Calculated properties

At the r2SCAN+rVV10 level, Cd single atom on pristine 1H-phase WS2 monolayer, free-standing (as adsorbed) (remark: this method missed its lab check) shows a distance from the sheet's mid-plane of 4.51 angstrom.

At the r2SCAN+rVV10 level, lone Li atom on a substrate-free pristine 1T-ZrS2 single layer (at the energy maximum along the penetration reaction coordinate) shows a distance from the sheet's mid-plane of 0.01 angstrom, a Bader charge of Li of 0.84 e, a shortest Li–S distance d_min of 2.17 angstrom, a shortest Li–Zr distance d_min of 2.41 angstrom and a sheet deformation energy of 2.20 eV.